Relaxed structures from a DFT study of Zn on Al's site at the Al core of the 30° Shockley partial in AlAs (F-43m)

They can include metastable forms and reference structures, such as a clean host or a free molecule. Learned potentials proposed many of the starting structures, and made any amorphous part.

The defect in the dipole's cell (Al287As288Zn, net moment 1 μB), relaxed in r2SCAN:
576
Lattice="21.4726 -19.6914 0.9582 20.3661 19.6914 -0.876 0 0 16.0645" pbc="T T T"
As 12.513 9.423 -0.379
Al 14.851 10.235 -0.255
Al 28.767 10.237 -0.311
As 17.217 6.142 -0.205
As 24.185 6.132 -0.171
Al 19.541 6.954 -0.171
Al 26.494 6.95 -0.223
As 19.513 9.41 -0.187
As 26.464 9.405 -0.231
Al 21.832 10.225 -0.181
As 14.876 12.694 -0.236
Al 17.205 13.514 -0.157
Al 24.146 13.499 -0.177
As 21.944 2.855 -0.088
Al 17.287 3.689 -0.137
Al 24.253 3.676 -0.11
As 21.834 12.683 -0.148
As 17.281 15.975 -0.069
As 24.17 15.958 -0.102
Al 15.239 0.419 0.04
Al 22.069 0.399 0.035
Al 19.607 16.805 -0.044
As 12.994 -0.458 0.127
Al 26.902 -2.869 0.23
Al 13.015 -2.921 0.281
As 29.342 -6.951 0.381
As 31.697 -3.599 0.366
Al 10.743 -6.306 0.465
Al 31.675 -6.082 0.465
As 10.778 -3.895 0.47
As 8.401 -7.013 0.594
Al 6.101 -2.9 0.711
Al 34.069 -2.833 0.8
As 6.149 -0.427 0.85
Al 3.908 0.445 0.955
As 41.263 -0.42 1.055
Al 38.955 0.41 1.108
As 34.208 -0.375 1.201
As 4.236 2.888 1.205
Al 6.595 3.69 1.272
As 6.654 6.15 1.373
Al 34.544 3.759 1.477
As 34.584 6.207 1.514
As 32.238 3.02 1.64
Al 9 6.94 1.553
Al 11.349 10.271 1.607
As 11.44 2.821 1.665
As 13.706 6.142 1.708
Al 29.952 7.01 1.665
As 29.938 9.455 1.679
As 9.597 -0.612 1.757
Al 13.763 3.684 1.784
Al 27.719 3.684 1.843
As 20.707 6.133 1.845
As 27.662 6.145 1.777
Al 23.024 6.948 1.837
Al 16.039 6.956 1.79
As 16.023 9.414 1.764
As 22.992 9.405 1.824
Al 18.349 10.231 1.819
Al 25.306 10.219 1.786
As 25.299 12.675 1.815
As 30.084 -0.432 1.941
As 18.459 2.861 1.894
As 25.419 2.857 1.902
Al 20.777 3.677 1.909
As 18.365 12.691 1.852
Al 20.686 13.51 1.871
Al 23.059 16.804 1.934
As 23.255 -0.423 2.046
Al 25.561 0.401 2.019
As 20.743 15.971 1.956
As 16.307 -0.413 2.103
Al 11.786 0.407 2.054
Al 18.612 0.41 2.058
As 18.755 -16.817 2.202
Al 21.071 -15.987 2.165
As 21.142 -13.526 2.245
As 21.077 -3.691 2.183
Al 16.438 -2.87 2.211
Al 23.395 -2.877 2.188
Al 16.528 -12.686 2.307
Al 23.465 -12.707 2.254
As 16.53 -10.231 2.332
As 23.49 -10.246 2.282
Al 18.845 -9.419 2.286
Al 25.819 -9.431 2.325
As 18.821 -6.962 2.269
As 25.811 -6.971 2.297
Al 21.138 -6.148 2.251
As 14.139 -3.704 2.309
As 28.098 -3.691 2.274
Al 30.426 -2.843 2.302
Al 32.223 0.661 2.296
Al 14.18 -6.163 2.351
Al 28.142 -6.15 2.365
Al 9.564 -3.013 2.397
As 30.496 -10.275 2.467
Al 11.893 -9.448 2.466
As 11.879 -7 2.497
As 32.841 -6.943 2.51
Al 7.239 -6.206 2.614
Al 35.188 -6.155 2.719
As 7.254 -3.755 2.668
Al 7.499 0.418 2.736
As 35.24 -3.694 2.811
Al 37.593 -2.89 2.902
As 2.836 -0.421 2.97
Al 0.541 0.419 3.024
As 37.815 -0.431 3.106
Al 35.515 0.374 3.191
As 7.818 2.827 3.265
As 35.665 2.858 3.439
Al 33.431 7.002 3.542
Al 10.188 3.596 3.605
As 10.181 6.078 3.591
As 12.513 9.419 3.639
Al 31.143 3.823 3.683
As 31.103 6.256 3.667
Al 12.511 6.944 3.694
Al 28.778 10.245 3.704
As 14.943 2.858 3.832
As 28.889 2.858 3.836
As 17.212 6.132 3.812
As 24.192 6.135 3.844
Al 19.537 6.95 3.846
Al 26.502 6.958 3.789
As 19.515 9.408 3.828
As 26.471 9.415 3.784
Al 14.849 10.235 3.76
Al 21.835 10.228 3.835
As 14.869 12.699 3.783
Al 24.162 13.51 3.838
As 21.95 2.858 3.926
Al 17.276 3.676 3.883
Al 24.258 3.677 3.904
As 21.847 12.689 3.867
Al 17.202 13.511 3.862
As 24.22 15.975 3.912
Al 22.101 0.403 4.046
Al 28.997 0.38 3.987
As 17.26 15.971 3.955
Al 19.589 16.802 3.975
As 19.8 -0.418 4.06
As 26.694 -0.424 4.059
Al 15.084 0.411 4.078
As 22.22 -16.81 4.167
Al 17.601 -15.993 4.225
Al 24.55 -15.982 4.178
As 17.606 -3.694 4.215
As 24.575 -3.697 4.216
Al 19.913 -2.873 4.182
As 12.746 -0.426 4.191
As 17.668 -13.527 4.299
As 24.626 -13.522 4.265
Al 19.984 -12.705 4.261
Al 26.96 -12.706 4.329
As 20 -10.243 4.291
As 26.996 -10.241 4.346
Al 22.322 -9.426 4.287
As 15.353 -6.972 4.343
As 22.306 -6.967 4.267
Al 17.662 -6.15 4.279
Al 24.632 -6.155 4.291
Al 12.956 -2.88 4.301
Al 26.9 -2.874 4.251
As 13.068 -10.248 4.443
Al 15.375 -9.425 4.352
As 29.346 -6.947 4.398
As 31.705 -3.589 4.382
Al 29.332 -9.423 4.451
Al 10.688 -6.146 4.489
Al 31.679 -6.08 4.486
As 10.644 -3.655 4.501
As 8.394 -6.993 4.61
Al 6.174 -2.897 4.721
Al 34.088 -2.858 4.82
As 6.433 -0.431 4.815
Al 4.09 0.414 4.941
Al 32.284 0.664 4.898
As 41.212 -0.424 5.089
As 34.424 -0.443 5.242
Al 38.917 0.412 5.155
As 4.265 2.871 5.211
Al 6.613 3.679 5.27
As 6.663 6.142 5.377
Al 34.573 3.76 5.471
As 34.594 6.207 5.529
Al 9.004 6.939 5.563
Al 11.348 10.271 5.624
As 11.395 2.791 5.705
As 32.286 2.997 5.662
As 13.694 6.121 5.728
Al 29.951 7.012 5.694
As 29.937 9.457 5.701
Al 13.739 3.658 5.81
Al 27.718 3.685 5.828
As 27.66 6.145 5.791
Al 16.031 6.944 5.804
Al 23.024 6.948 5.85
As 16.02 9.403 5.775
As 22.991 9.404 5.84
Al 18.348 10.225 5.833
Al 25.304 10.216 5.801
As 25.293 12.67 5.836
As 18.463 2.862 5.908
As 25.418 2.857 5.917
Al 20.779 3.678 5.922
As 20.708 6.133 5.86
As 18.368 12.685 5.864
Al 20.689 13.509 5.882
Al 23.065 16.809 5.934
As 30.287 -0.366 5.988
Al 18.624 0.409 6.041
As 20.749 15.97 5.96
As 16.326 -0.42 6.056
As 23.246 -0.423 6.078
Al 25.548 0.401 6.054
As 18.745 -16.815 6.22
Al 21.063 -15.984 6.184
As 21.076 -3.691 6.204
Al 16.438 -2.875 6.21
Al 23.393 -2.878 6.205
As 21.139 -13.523 6.262
Al 16.535 -12.684 6.322
Al 23.461 -12.699 6.271
As 23.492 -10.238 6.298
Al 18.846 -9.418 6.304
Al 25.822 -9.423 6.344
As 18.821 -6.961 6.29
As 25.82 -6.96 6.313
Al 21.138 -6.149 6.27
As 14.14 -3.712 6.286
As 28.125 -3.669 6.286
Al 30.458 -2.805 6.328
Al 11.655 0.393 6.273
As 16.533 -10.229 6.354
Al 11.892 -9.451 6.449
As 11.881 -7.005 6.444
Al 14.184 -6.168 6.35
Al 28.153 -6.135 6.383
As 30.497 -10.276 6.482
As 32.837 -6.943 6.53
Al 7.233 -6.216 6.641
Al 9.535 -3.009 6.634
Al 35.185 -6.161 6.749
As 7.231 -3.77 6.723
As 35.227 -3.699 6.841
Al 37.58 -2.887 6.934
As 2.868 -0.415 6.918
Al 0.568 0.419 6.999
Al 7.365 0.442 6.959
As 37.774 -0.423 7.167
As 9.538 -0.603 7.256
Al 35.483 0.441 7.274
As 7.779 2.861 7.302
As 35.669 2.898 7.466
Al 10.164 3.613 7.635
As 10.172 6.09 7.609
Al 33.429 7.011 7.552
Al 31.127 3.754 7.673
As 31.118 6.205 7.678
Al 12.507 6.947 7.71
As 12.512 9.419 7.655
Al 28.766 10.237 7.72
As 14.965 2.861 7.845
As 28.861 2.884 7.848
As 17.216 6.143 7.828
Al 26.494 6.949 7.804
As 19.512 9.411 7.846
As 26.463 9.405 7.799
Al 14.852 10.227 7.773
As 14.879 12.682 7.795
As 21.944 2.855 7.943
Al 17.285 3.689 7.896
Al 24.254 3.676 7.917
As 24.184 6.132 7.86
Al 19.54 6.954 7.861
Al 21.832 10.225 7.851
As 21.833 12.683 7.886
Al 17.207 13.509 7.874
Al 24.146 13.5 7.856
As 24.17 15.959 7.932
Al 29.062 0.438 7.955
As 17.282 15.969 7.962
Al 19.609 16.802 7.986
As 19.761 -0.415 8.082
As 26.757 -0.414 8.058
Al 15.238 0.419 8.072
Al 22.071 0.4 8.066
As 22.229 -16.811 8.174
Al 24.559 -15.984 8.182
As 17.589 -3.688 8.233
As 24.582 -3.69 8.227
Al 19.901 -2.871 8.199
As 12.993 -0.458 8.159
Al 17.616 -15.985 8.251
As 17.673 -13.522 8.317
As 24.629 -13.524 8.272
Al 19.987 -12.701 8.28
Al 26.965 -12.717 8.339
As 20.005 -10.241 8.307
Al 22.325 -9.424 8.304
As 22.311 -6.964 8.283
Al 24.636 -6.15 8.306
Al 17.651 -6.146 8.296
Al 13.014 -2.921 8.313
Al 26.907 -2.87 8.257
As 26.996 -10.25 8.36
Al 15.365 -9.421 8.369
As 15.337 -6.964 8.362
As 29.342 -6.951 8.416
As 31.69 -3.597 8.411
As 13.048 -10.227 8.458
Al 29.331 -9.427 8.468
Al 10.742 -6.306 8.497
Al 31.675 -6.085 8.512
As 10.778 -3.895 8.503
As 8.4 -7.013 8.626
Al 6.101 -2.899 8.743
Al 34.066 -2.871 8.866
As 6.149 -0.426 8.882
Al 3.908 0.444 8.989
As 41.276 -0.424 9.094
As 34.266 -0.405 9.245
Al 38.974 0.407 9.163
As 4.235 2.887 9.238
Al 6.594 3.688 9.304
As 6.653 6.148 9.405
Al 34.576 3.765 9.505
As 34.588 6.21 9.542
Al 8.999 6.938 9.586
Al 11.347 10.273 9.64
As 11.44 2.821 9.697
As 32.259 3.031 9.7
As 13.706 6.142 9.741
Al 29.95 7.012 9.69
As 29.937 9.457 9.71
As 9.596 -0.612 9.789
Al 13.763 3.684 9.817
As 27.659 6.149 9.807
Al 16.038 6.959 9.823
As 16.02 9.417 9.799
Al 25.304 10.22 9.816
As 25.298 12.676 9.847
As 18.457 2.862 9.926
As 25.415 2.858 9.931
Al 20.775 3.678 9.938
Al 27.711 3.691 9.863
As 20.706 6.134 9.877
Al 23.022 6.95 9.867
As 22.991 9.406 9.856
Al 18.347 10.233 9.852
As 18.361 12.691 9.887
Al 20.683 13.51 9.904
As 30.125 -0.436 10.033
Al 25.565 0.402 10.046
As 20.739 15.97 9.99
Al 23.056 16.803 9.967
As 16.305 -0.413 10.135
As 23.259 -0.422 10.076
Al 11.786 0.408 10.086
Al 18.609 0.41 10.088
As 18.763 -16.818 10.236
Al 21.077 -15.987 10.199
As 21.079 -3.69 10.214
Al 16.438 -2.87 10.243
Al 23.397 -2.877 10.217
Al 32.275 0.656 10.172
As 21.143 -13.526 10.278
Al 16.534 -12.684 10.338
Al 23.466 -12.707 10.286
As 23.49 -10.246 10.314
Al 18.846 -9.418 10.317
As 18.822 -6.961 10.3
As 25.81 -6.97 10.329
Al 21.14 -6.148 10.283
As 14.139 -3.704 10.341
As 28.09 -3.688 10.3
As 16.532 -10.23 10.364
Al 25.818 -9.431 10.358
Al 14.18 -6.163 10.383
Al 28.14 -6.15 10.401
Al 9.563 -3.013 10.429
Al 30.431 -2.88 10.381
As 30.495 -10.278 10.5
Al 11.893 -9.447 10.496
As 11.879 -7 10.529
As 32.843 -6.946 10.547
Al 7.238 -6.205 10.645
Al 35.192 -6.144 10.745
As 7.254 -3.754 10.701
As 35.236 -3.711 10.84
Al 7.498 0.418 10.769
Al 37.564 -2.91 10.929
As 2.84 -0.423 11.006
As 37.812 -0.444 11.144
Al 0.546 0.417 11.064
Al 35.53 0.397 11.255
As 7.818 2.827 11.297
As 35.685 2.876 11.471
Al 10.188 3.596 11.638
As 10.181 6.078 11.623
Al 33.435 7.003 11.572
Al 31.11 3.839 11.712
As 31.102 6.266 11.696
Al 12.511 6.947 11.726
As 12.512 9.42 11.672
Al 28.777 10.248 11.733
As 17.211 6.134 11.845
Al 26.497 6.962 11.819
As 26.469 9.418 11.814
Al 14.846 10.247 11.795
As 14.862 12.708 11.82
As 14.943 2.859 11.865
As 28.866 2.874 11.868
Al 17.276 3.678 11.916
Al 24.252 3.68 11.932
As 24.189 6.137 11.874
Al 19.536 6.952 11.879
As 19.513 9.41 11.862
Al 21.834 10.228 11.868
As 21.844 12.689 11.9
Al 17.193 13.517 11.896
Al 24.16 13.51 11.871
As 24.218 15.975 11.945
Al 28.975 0.406 12.032
As 21.946 2.858 11.956
As 17.249 15.975 11.988
Al 19.577 16.799 12.007
As 19.796 -0.419 12.089
As 26.688 -0.427 12.089
Al 15.084 0.412 12.11
Al 22.095 0.403 12.072
As 22.221 -16.812 12.202
Al 24.55 -15.983 12.212
As 17.607 -3.694 12.247
As 24.573 -3.697 12.248
Al 19.914 -2.874 12.214
As 12.746 -0.426 12.223
Al 17.62 -15.983 12.26
As 17.673 -13.52 12.332
As 24.624 -13.524 12.298
Al 19.988 -12.701 12.294
As 20.002 -10.24 12.323
Al 22.323 -9.425 12.319
As 22.305 -6.966 12.3
Al 17.662 -6.15 12.311
Al 24.631 -6.155 12.324
Al 12.956 -2.88 12.334
Al 26.898 -2.88 12.284
Al 26.957 -12.71 12.362
As 26.99 -10.247 12.379
Al 15.375 -9.425 12.384
As 15.353 -6.972 12.375
As 29.336 -6.96 12.43
As 31.693 -3.61 12.404
As 13.068 -10.248 12.473
Al 29.325 -9.429 12.484
Al 10.688 -6.146 12.521
Al 31.661 -6.07 12.514
As 10.644 -3.655 12.534
As 8.393 -6.991 12.641
Al 6.172 -2.898 12.754
Zn 34.062 -2.897 12.841
As 6.435 -0.432 12.849
Al 4.092 0.413 12.975
As 41.208 -0.426 13.124
Al 32.267 0.673 13.136
As 34.379 -0.449 13.236
Al 38.909 0.406 13.194
As 4.266 2.871 13.245
Al 6.613 3.679 13.303
As 6.663 6.142 13.409
Al 34.584 3.763 13.502
As 34.59 6.209 13.562
Al 9.005 6.94 13.595
As 11.396 2.792 13.738
As 32.27 3.032 13.682
Al 29.944 7.021 13.725
As 29.935 9.463 13.73
Al 11.348 10.281 13.654
Al 13.74 3.659 13.843
As 13.694 6.123 13.761
As 27.654 6.154 13.822
Al 16.03 6.949 13.838
As 16.017 9.409 13.81
Al 25.303 10.216 13.834
As 18.463 2.862 13.939
As 25.405 2.859 13.946
Al 27.699 3.697 13.867
As 20.708 6.133 13.892
Al 23.024 6.948 13.883
As 22.99 9.404 13.872
Al 18.345 10.229 13.866
As 18.364 12.688 13.897
As 25.293 12.67 13.868
Al 20.685 13.51 13.915
As 30.241 -0.386 14.018
Al 20.779 3.678 13.954
As 20.744 15.971 13.992
Al 23.061 16.808 13.967
As 16.326 -0.42 14.088
As 23.231 -0.426 14.104
Al 18.624 0.409 14.072
Al 25.527 0.402 14.079
Al 21.064 -15.986 14.219
As 21.075 -3.693 14.237
Al 16.438 -2.875 14.242
Al 23.391 -2.88 14.238
As 18.747 -16.818 14.257
As 21.138 -13.524 14.295
Al 23.461 -12.7 14.304
As 23.49 -10.239 14.331
Al 18.846 -9.418 14.337
As 18.82 -6.961 14.323
As 25.816 -6.962 14.346
Al 21.137 -6.15 14.303
As 14.14 -3.712 14.318
As 28.112 -3.671 14.325
Al 30.459 -2.844 14.333
Al 11.656 0.394 14.306
Al 16.534 -12.682 14.355
As 16.531 -10.228 14.386
Al 25.82 -9.425 14.376
Al 14.184 -6.168 14.383
Al 28.149 -6.138 14.412
As 30.499 -10.275 14.513
Al 11.893 -9.451 14.481
As 11.882 -7.005 14.475
As 32.841 -6.936 14.554
Al 7.233 -6.217 14.674
Al 9.535 -3.009 14.667
Al 35.182 -6.118 14.785
As 7.231 -3.77 14.755
As 35.226 -3.674 14.874
Al 37.553 -2.892 14.971
As 2.867 -0.415 14.95
Al 0.566 0.418 15.03
Al 7.366 0.442 14.992
As 37.73 -0.418 15.186
As 9.539 -0.603 15.289
Al 35.425 0.46 15.285
As 7.78 2.861 15.335
As 35.66 2.91 15.505
As 10.173 6.091 15.641
Al 33.427 7.01 15.589
Al 10.165 3.614 15.668
Al 31.106 3.77 15.718
As 31.11 6.218 15.705
Al 12.508 6.95 15.742
As 14.966 2.861 15.878
As 28.846 2.886 15.874
Al 29.015 0.437 15.983
As 19.76 -0.416 16.114
As 26.72 -0.416 16.078
As 22.229 -16.812 16.209
Al 24.559 -15.984 16.215
Al 19.9 -2.871 16.231
Al 17.608 -15.982 16.282
As 24.629 -13.524 16.305
Al 19.986 -12.701 16.312
As 20.004 -10.241 16.34
Al 22.324 -9.425 16.337
As 22.309 -6.965 16.316
Al 24.634 -6.152 16.339
Al 17.651 -6.146 16.329
As 17.589 -3.688 16.265
As 24.578 -3.693 16.264
As 17.671 -13.52 16.35
Al 26.965 -12.717 16.371
As 26.996 -10.25 16.392
Al 15.364 -9.42 16.402
As 15.337 -6.964 16.394
As 13.048 -10.227 16.491
Al 29.331 -9.427 16.497
